DFT results

CuAgAl2Te4 (space group Ama2)
functional: PET-MAD-S 1.6 (machine-learned potential)
Hill-averaged shear modulus GH: 16.42 GPa
Young's modulus (Voigt–Reuss–Hill average): 44.15 GPa
max. Γ phonon freq. (computed cell): 354.2 cm-1
total-energy difference E − E(ordered I-4): 60.99 meV per atom
ν (Hill average): 0.345
speed of sound (longitudinal, polycrystalline): 3.645 km/s

cubic CuZrF6 (space group Fm-3m)
functional: MVS
remark: doubtful: the average over energy may be far from the value at the Fermi level itself, and can even change the other way
density of states within about 0.2 eV of the Fermi energy: 0.525 states/eV per atom